Q: What does PBEsol on HSE06 geometries give for a S-vacancy complex in Si (charge -1, spin 1/2, about Cs symmetry, nucleus: Si with 4 Si at 2.36 to 2.37 Å, 4.06 Å from the atom with the most spin, mean of 2 alike) (remark: not a gapped ground state in this method; sensitive to the k-mesh)?
A: The site spin magnetisation (Voronoi-cell integration) is 0.010 electrons.

Q: What does r²SCAN on HSE06 geometries give for the complex formed by B at the Si position and O at the C position in 4H-SiC (P63mc) (4H polytype, charge 0, spin 1/2, on the hexagonal site of C and the quasi-cubic site of Si, about Cs symmetry, nucleus: C with 4 Si at 1.88 to 1.90 Å, 4.4 Å from the atom with the most spin, mean of 2 alike)?
A: The site spin magnetisation (Voronoi-cell integration) is 0.012 electrons.

Task: estimate the PBEsol on HSE06 geometries result for Ni at the Hf position in monoclinic HfO2 (charge -2, spin 1, about C1 symmetry, nucleus: Hf with 7 O at 1.97 to 2.28 Å, 3.78 Å from the atom with the most spin).
Answer: site spin magnetisation (Voronoi-cell integration) 0.006 electrons